Computed values

| Compound | Space group | System | Functional | Remark | Result |
|---|---|---|---|---|---|
| Cd2MgSSe2 | Imm2 | As-for-S substitution, under -1.2% of biaxial strain in the (001) plane (on the ordered crystal's own axes), 1 in 5 | HSE06 | doubtful | total spin magnetic moment of the cell 1 μB |
| Mn2FeCuO6 | R3 | neutral Cu monovacancy, 40-atom cell | r2SCAN | - | total spin magnetic moment of the cell 5 μB; largest on-site spin moment 3.708 μB |
| ZnMgO2 | R-3m | neutral Zn monovacancy, 52-atom cell | r2SCAN | doubtful | total spin magnetic moment of the cell 1.993 μB |
| CoAl (cobalt monoaluminide) | R-3m | neutral Co monovacancy, 32-atom cell | PBEsol | doubtful | total spin magnetic moment of the cell 8.092 μB |
| ZnMgSe2 | R3m | neutral Zn monovacancy, 28-atom cell | PBE | doubtful: the moment doesn't fit the electron count, so bands are partly filled on this k-mesh | total spin magnetic moment of the cell 1.804 μB; largest on-site spin moment 0.135 μB |
| Ta4MnS8 | P63/mmc | neutral Ta vacancy (site 2 of 2), 26-atom cell | optB86b-vdW | - | total spin magnetic moment of the cell 7.961 μB; largest on-site spin moment 3.744 μB |
| orthorhombic cobalt ditelluride | Pnnm | Zn-for-Co substitution, 1 in 8 | PBE | doubtful | total spin magnetic moment of the cell 0.002 μB |
| Zn4HgCdTe6 | P3m1 | neutral Hg antisite on the Te site (site 1 of 6), 36-atom cell | PBE | doubtful | total spin magnetic moment of the cell 0.221 μB; largest on-site spin moment 0.013 μB |
| LiSi2N3 | Cmc21 | neutral H interstitial defect, 36-atom cell | PBEsol | - | total spin magnetic moment of the cell 1 μB; largest on-site spin moment 0.058 μB |
| Ga5In2P7 | Imm2 | Hf-for-In substitution, 1 in 4 | PBEsol | doubtful: the moment doesn't fit the electron count, so bands are partly filled on this k-mesh | total spin magnetic moment of the cell 0.556 μB; largest on-site spin moment 0.133 μB |
| Ga2S2Te | I41md | Sn-for-Ga substitution, 1 in 12 | r2SCAN | - | total spin magnetic moment of the cell 1.001 μB; largest on-site spin moment 0.248 μB |
| wurtzite indium monophosphide | - | Ge-for-In substitution, 1 in 18 | PBE | doubtful | total spin magnetic moment of the cell 0.225 μB; largest on-site spin moment 0.024 μB |
| In5GaP4As2 | P1 | neutral P vacancy (site 2 of 4), 24-atom cell | RPBE | doubtful | total spin magnetic moment of the cell 0.035 μB; largest on-site spin moment 0.006 μB |
| antiperovskite TlY3C | Pm-3m | neutral Y antisite on the Tl site, 40-atom cell | LDA | - | total spin magnetic moment of the cell 3.929 μB; largest on-site spin moment 0.340 μB |
| GaIn3P4 | P-43m | neutral Ga monovacancy, 32-atom cell | PBEsol | doubtful: the moment doesn't fit the electron count, so bands are partly filled on this k-mesh | total spin magnetic moment of the cell 1.697 μB; largest on-site spin moment 0.127 μB |
| AlInSc6N8 | Pmmm | C-for-N substitution (next to 1 Al and 5 Sc), 12.5% C | PW91 | doubtful | total spin magnetic moment of the cell 0.098 μB; largest on-site spin moment 0.038 μB |